Q: What does HSE06 give for a Ti₃La₂O₉(111̄) slab (space group C2/m) (terminated by a half layer of O, with LaTi₂O₂, 4 O and La₂Ti₂O₂ beneath, from the bulk band edges)?
A: The ionisation energy is 7.6 eV.

Q: What does HSE06 give for a Ba₃Si₆O₉N₄(101̄0) slab (space group P3) (Si-terminated, with N beneath, from the bulk band edges)?
A: The ionisation energy is 6.6 eV.

Task: estimate the HSE06 result for a Zn₂Si₂As₃P(110) slab (space group C2) (terminated by a half layer of Zn, with As beneath, from the bulk band edges).
Answer: ionisation energy 5.5 eV

Q: What does r²SCAN give for the (100) surface of GdVO4 (space group I41/amd) (ending in O over GdVO2, from the bulk band edges)?
A: The ionisation energy is 7.9 eV.

Task: estimate the r²SCAN result for a TiSr₃O₅(111) slab (space group I4/mcm) (terminated by a half layer of Sr₂Ti₂, with SrO₃ beneath, from the bulk band edges).
Answer: ionisation energy 2.9 eV

Task: estimate the r2SCAN+rVV10 result for a Ge₃Te₂Se(101̄0) slab (space group P3m1) (GeSe-terminated, with GeTe beneath, from the bulk band edges).
Answer: ionisation energy 4.8 eV

Task: estimate the r²SCAN result for the (110) face of cesium yttrium pyrophosphate (CsYP₂O₇) (space group P2₁/c) (O-terminated, with CsO and Cs beneath, from the bulk band edges).
Answer: ionisation energy 6.6 eV

Q: What does HSE06 give for a NiSrC₂(102) slab (space group Amm2) (terminated by 2 C, with Sr beneath, from the bulk band edges)?
A: The ionisation energy is 2.6 eV.

Task: estimate the HSE06 result for a GdK₃As₂S₈(010) slab (space group C2/c) (terminated by a half layer of K, with KS₂ beneath, from the bulk band edges).
Answer: ionisation energy 5.2 eV

Q: What does HSE06 give for the (001) surface of AgFeV2O7 (space group P-1) (ending in O over Ag, from the bulk band edges)?
A: The ionisation energy is 7.7 eV.

Q: What does r²SCAN give for a Ta₂Pr₂O₇Cl₂(100) slab (space group C2/m) (terminated by Cl (out of OCl), with Pr, O (out of OCl) and O beneath, from the bulk band edges) (remark: 4f levels left out)?
A: The ionisation energy is 8.1 eV.

Q: What does HSE06 give for the (310) surface of AgTaO(SeO3)2 (space group Cmcm) (ending in OSe (out of O2Se) over 2 O, half a plane of Ag, Se, 2 O, O (out of O2Se) and Ta2O2, from the bulk band edges)?
A: The ionisation energy is 6.3 eV.